formula, symmetry, case, functional, remark, result
Bi2InSbTe6, Imm2, "(010) surface, 6.3 Å film", DFT (PBEsol), -, average DOS within approximately ±0.2 eV of the Fermi level 0.360 states/eV per atom
Ga6NiCe, P4/mmm, "neutral Ni_Ga center (next to 5 Ga), 32-atom cell", DFT (PBEsol), -, average DOS within approximately ±0.4 eV of the Fermi level 1.326 states/eV per atom
Sn3Pd4ScBa2, P-4m2, "neutral Pd_Sn center (5-fold site), 30-atom cell, from the pure elements", hybrid DFT (HSE06), doubtful: it includes the strain energy of another functional's geometry, ΔE_f 1.13 eV
Be2Cu4Sn2PS7, Cm, far pair, DFT (PBEsol), -, pair interaction energy E_int (negative values indicate attraction) -0.004 eV
Pt7Ag5, P2/m, "(100) surface, 5.9 Å film", EAM (force field), -, surface energy per unit area 2.11 J/m2
Pd3PtMg2(100) slab, Cmmm, 6.0 Å film, optB88-vdW, doubtful: it includes the strain energy of another functional's geometry, surface energy per unit area 1.60 J/m2
Ni4WMo3V8, I4/mmm, -, PET-OMat-S (machine-learned potential), -, E_f -0.06 eV atom⁻¹
CaSrSi4, P-3m1, "Na_Ca center, 1 in 4", DFT (r2SCAN), -, average DOS within approximately ±0.4 eV of the Fermi level 0.170 states/eV per atom